[DFT-r2SCAN] pyrochlore Gd2Hf2O7: shear modulus = 101 GPa, Young's modulus = 257 GPa